DFT results

r2SCAN predicts that Rb2Te3Zr (P21/c) has a G-modulus of 5 GPa and a Young's modulus E of 14 GPa. r2SCAN gives C2HoKO6 (C2/c) a G-modulus of 28 GPa and a Young's modulus E of 74 GPa. r2SCAN predicts that La3Zn2 (I4/mmm) has a G-modulus of 24 GPa and a Young's modulus E of 59 GPa. r2SCAN+rVV10 gives Br4LiSc (P2/c) a G-modulus of 11 GPa and a Young's modulus E of 27 GPa.